Simulation summary

formula, case, method, remark, bond dissociation energy at 0 K [eV]
SiClBr2I → SiBr2I + Cl (gas phase), -, B2GP-PLYP-D3(BJ)//ωB97X-D3(BJ), not checked against measurements, 4.34
the gas-phase dissociation GeF(NH2)3 → GeF(NH2)2 + NH2, -, B2GP-PLYP-D3(BJ)//ωB97X-D3(BJ), not checked against measurements, 3.79
the gas-phase dissociation MoO2Cl2(py) → MoOCl2(py) + O, py: pyridine, B2GP-PLYP-D3(BJ)//ωB97X-D3(BJ), not checked against measurements; a ground state's spin is unsure, 5.91
gas-phase dissociation 4-CF3C6H4NH2 → C7H4F3 (SMILES FC(F)(F)c1cc[c]cc1) + NH2, parent molecule: 4-(trifluoromethyl)aniline, B2GP-PLYP-D3(BJ)//ωB97X-D3(BJ), not checked against measurements, 4.53
gas-phase dissociation MoCl3(NCMe) → MoCl3 + MeCN, NCMe: acetonitrile, B2GP-PLYP-D3(BJ)//ωB97X-D3(BJ), not checked against measurements, 0.82
RuClBr → RuCl + Br (gas phase), -, CCSD(T)//ωB97X-D3(BJ), "not checked against measurements; includes a large, rough spin-orbit shift", 3.49
InH2Cl → InH2 + Cl (gas phase), -, B2GP-PLYP-D3(BJ)//ωB97X-D3(BJ), not checked against measurements, 4.17
the gas-phase dissociation BHMe → BH + CH3, -, CCSD(T)//ωB97X-D3(BJ), not checked against measurements, 3.42